Crystal	Space group	Case	Functional	Remark	Result
C vacancy near the interface of SiO2 on 4H-SiC(11-20)	-	0.8 Å into the 4H-SiC from interface 2, at a site bonded to 1 O + 3 Si, Fermi level at the VBM of 4H-SiC, against graphite	HSE06	one site in one model; not checked against measurements	formation energy, charge state -1 3.82 eV; formation energy, charge state -2 7.50 eV
OH-terminated amorphous Al2O3 (7.2 OH nm⁻²)	-	reaction MoCl5 → MoCl4* + Cl* at a full inhibitor layer of pivalic acid (bound by tBuCOOH + OH* → C5H9O2* + H2O; 3.6 per nm²), less one molecule per cell,, 1.11 nm² periodic slab, gas held at 10 Pa	transition-state theory on r²SCAN+rVV10	not checked against measurements; a surface atom is drawn up, over an unknown barrier; from a constrained structure, not a true saddle; in the adsorbed product the ligand only bridges to the surface; one patch of a glass that a learned potential made; other bonds change too; the constraint may raise the top; the slab has a lower form; with estimated vibrations	log10 of the reverse rate constant in s⁻¹ at 400 °C -2.8
the reaction C2H4* + O* → CH2CH* + OH* on Ir(111)	-	-	optB88-vdW//rev-vdW-DF2	the same calculation in rev-vdW-DF2 missed its lab check	activation energy E_a (reference: reactants adsorbed separately) 1.33 eV
single gas-phase pair of neutral Cu and Cd atoms	-	lowest-lying state found, measured from the free-atom dissociation limit	scalar-relativistic r²SCAN	not checked against measurements	two-body interaction energy at 0.3 Å separation 8713.2 eV; two-body interaction energy at 0.35 Å separation 5850.9 eV; two-body interaction energy at 0.4 Å separation 4071.5 eV; two-body interaction energy at 0.45 Å separation 2937.5 eV; two-body interaction energy at 0.5 Å separation 2113.2 eV; two-body interaction energy at 0.6 Å separation 1109.9 eV
clean (0001) surface of ruthenium	-	reaction aniline → NHPh* + H* (by N-H scission), 1.01 nm² periodic slab, gas held at 10 Pa	transition-state theory on optB88-vdW//r²SCAN+rVV10	r2SCAN+rVV10 missed its lab check on sticking probabilities; assumes that the H is carried off; with estimated vibrations	log10 of net reaction events per site per second at 150 °C, disregarding competing reactions 4.0; log10 of net reaction events per site per second at 250 °C, disregarding competing reactions 4.4; log10 of net reaction events per site per second at 350 °C, disregarding competing reactions 4.3; log10 of net reaction events per site per second at 450 °C, disregarding competing reactions 4.3
thermal ALD recipe for PtSi (pulse order: PtCl2(CO)2, Si3H8) on PtSi(011) with Si surface termination (b < a < c cell)	-	doses: 10 Pa for 2 s then 100 Pa for 10 s, with 5 s purges	a mean-field microkinetic model on rev-vdW-DF2 (worse than guessing on published processes)	this model missed its lab check; growth from the precursor alone may be false; the model has no sink for the precursor's carbon, so any that stays limits growth; no sign that the precursor is stable; some by-products' volatility is assumed; saturation is unsure, as dense layers rebuild the surface; a dose's limit may be the assumed depth at some temperatures	upper edge of the ALD window within the scanned range of 50 to 400 °C 400 °C
gas-phase dissociative electron attachment e⁻ + SiMe2(NHSiMe3) → SiMe(NHSiMe3) + CH3⁻	-	-	CCSD(T)//ωB97X-D3(BJ)	not checked against measurements	thermodynamic threshold (T = 0 K) 2.04 eV
the reaction BC* → B* + C* on Al/Ir-terminated IrAl(110)	-	-	rev-vdW-DF2	-	boron-carbon distance in the activated complex (bond being broken) 2.19 Å; imaginary frequency of the transition state (magnitude, rigid slab) 257 cm⁻¹; Bader charge on the adsorbate in the transition state (net) -1.40 e; E_ZPE(TS) − E_ZPE(IS) -0.06 eV
2-atom Ag cluster on α-cristobalite SiO2(101) at 4.9 F nm⁻²	-	most stable configuration found, no reaction with the surface	HSE06+D3(BJ)//r²SCAN+rVV10	the same calculation in r2SCAN+rVV10 missed its lab check	E_b/n relative to isolated adatoms (positive = attractive) 0.75 eV; energy to remove one atom from the cluster as an isolated adatom 1.50 eV; per-atom atomisation energy of the adsorbed cluster into gas-phase atoms, leaving the clean slab 1.00 eV
tetragonal (P42/nmc) Hf0.5Zr0.5O2 doped with 6.25 at.% Ti (cation basis)	-	epitaxial constraint: polar phase (111), biaxial strain -2%, orientation of lowest energy for this phase, 1 SQS, Hf15Zr15Ti2O64	r²SCAN+rVV10	not checked against measurements; the tetragonal cell is distorted, and is tetragonal only on average	ε_∞ (mean) 4.89
4H-SiC(0001) surface whose top silicon atoms each carry one chemisorbed OH	-	F atom (in HF, which has no bond to the surface; bonded to H; accepting an H bond from O, donating an H bond to O) of reacted F2 (split into F (on Si) and HF (with H from the slab, with no bond to the surface)), surface coverage 1.02 nm⁻²	HSE06 ΔSCF on r²SCAN+rVV10 geometries	not checked against measurements; an idealized termination; other products may be lower	chemical shift ΔE_b of the fluorine 1s binding energy relative to fluorine bonded to fluorine in F2 vapour -6.18 eV
amorphous In-Ga-Zn oxide (In:Ga:Zn = 3:1:2)	-	In atom (with a share of the trapped electrons; neighbours O at 2.09, 2.23 and 2.27 Å; nearest metal In at 2.90 Å; 3.72 Å from the defect) at interstitial H (charge -1; as a hydroxyl; nearest metals Zn at 2.3 Å, Ga at 2.4 Å, Zn at 2.7 Å, In at 2.8 Å and Ga at 2.8 Å)	r2SCAN	such values missed their lab check, which had only other elements; a learned potential made the glass; it may ionize in a larger cell; metals trap two of the electrons, and in HSE06 such forms are almost never as stable as charge +1; includes a lasting rearrangement of the glass	C_Q (e²qQ/h) of ¹¹⁵In -284 MHz; asymmetry parameter of the nuclear quadrupole interaction 0.40
gas-phase dissociation GaMe(OH) → GaMe + OH	-	-	r²SCAN-D4//ωB97X-D3(BJ)	not checked against measurements	D_0 3.05 eV
single W atom adsorbed on clean TiN(111) with Ti as the outermost layer	-	unreacted with the surface	RPBE	the same calculation in r2SCAN+rVV10 missed its lab check; the program warned about an electronic state; the slab's magnetism may be an artefact	E_b = E_slab + E_atom − E_slab+atom 5.09 eV
vacancy-compensated Gd-doped Pca2₁ ZrO2, Gd on 12.5% of cation sites and vacancies on 3.12% of O sites	-	(001) layer strained biaxially by 0%, random alloy modelled by a single Zr28Gd4O62 SQS, no domain walls, long axis as 1 and polarization direction as 3, fluorite taken as the nonpolar reference	LDA	not checked against measurements; a more distorted form of the stress-free polar phase is lower	elastic tensor component C11 302 GPa; elastic tensor component C22 374 GPa; elastic tensor component C33 387 GPa; elastic tensor component C23 145 GPa; elastic tensor component C13 132 GPa; elastic tensor component C12 153 GPa
gaseous C6F14	-	name: perfluorohexane	ωB97M-V//ωB97X-D3(BJ)	-	proportion of F 2p character in the vertically ionised molecular orbital 55 %; proportion of C 2p character in the vertically ionised molecular orbital 40 %; RMS radius of the vertically ionized orbital 2.3 Å
pristine molybdenum (110) substrate	-	surface Mo atom (bonded to 10 Mo, and to O of the adsorbate; 0.1 Å above the adsorbate-free surface's top heavy atom; one of 2 alike) beside intact adsorbed acetylacetone (enol), surface coverage 0.89 nm⁻²	r²SCAN on r²SCAN+rVV10 geometries	-	ground-state QTAIM charge of Mo 0.25 e; Bader charge of Mo with the core hole (hole charge included) -0.18 e; range of initial-state Mo 3d5/2 core-level shifts among like atoms (max − min) 0.12 eV
the gas-phase reaction Ca(OtBu)2 → Ca(OH)(OtBu) + Me2C=CH2	-	-	ωB97M(2)//PBE0-D3(BJ)	not checked against measurements	reaction enthalpy at 298 K 65.4 kJ mol⁻¹
electron-attachment-induced PH3 loss from gas-phase Ir(CO)(PH3) giving Ir(CO)⁻	-	-	ωB97M-V//ωB97X-D3(BJ)	not checked against measurements; unsure, as CCSD(T) disagrees; includes a large, rough spin-orbit shift	thermodynamic threshold (T = 0 K) 0.88 eV
amorphous In-Ga oxide (In:Ga = 1:5)	-	O atom (bonded to 2 In and 2 Ga; to 1 In and 2 Ga without the defect; 3.86 Å from the defect) at an O vacancy holding one H (charge +1; as H on metal; the missing O was bonded to 3 Ga; nearest metals Ga at 2.0 Å, Ga at 2.2 Å, Ga at 2.7 Å, Ga at 3.0 Å and Ga at 3.3 Å)	r2SCAN	not checked against measurements; a learned potential made the glass; includes a lasting rearrangement of the glass; without the cell's charged background, about 0.2 eV higher per unit of positive charge; with the core hole its sign may differ	initial-state O 1s core-level binding energy shift relative to the O average in the defect-free film 0.52 eV; O 1s binding energy shift in the initial-state approximation, relative to the same atom without the defect 0.16 eV
transition state for the gas-phase reaction of HfI4 with SiH3NHSiH3 to give Hf(N(SiH3)2)I3 and HI	-	singlet path; second reactant: a molecular model of an imide bridge; surface modeled: silicon nitride	ωB97X-D3(BJ)	another of the model's groups binds in the highest saddle, which may lie too low	length of the breaking Hf–I bond 3.08 Å; order of the breaking hafnium-iodine bond from Mayer analysis 0.45; length of the breaking H–N bond 1.74 Å; order of the breaking hydrogen-nitrogen bond from Mayer analysis 0.09; forming Hf–N bond length 2.11 Å; Mayer bond order of the developing hafnium–nitrogen bond 0.78
zinc-blende GaAs	-	Bi_Ga defect, electrically neutral	PBEsol	from a small supercell, whose images affect the defect strongly	direction-independent on-site spring constant k of bismuth 9.1 eV/Å²
Σ19 (116)[1-10] symmetric tilt grain boundary in rock-salt MgO	-	-	r2SCAN	-	distance from the centre of the largest interstitial void to the nearest atomic nucleus 2.62 Å
InGaZnO4	P2/m	N_i defect, cation-ordered structure, total magnetic moment 2 μB for q = +1 and 1 μB for q = 0, metastable configuration at q = +1	HSE06	one charge is never the lowest (negative U); such values missed their lab check	relaxation energy in charge state +1, from the equilibrium geometry of charge state 0 1.26 eV; HR factor, q = +1, starting at the q = 0 geometry 38; 1D effective phonon energy ħΩ, charge +1, +1/0 CCD 29 meV; relaxation energy in charge state 0, from the equilibrium geometry of charge state +1 1.43 eV; HR factor, q = 0, starting at the q = +1 geometry 41; 1D effective phonon energy ħΩ, charge 0, +1/0 CCD 32 meV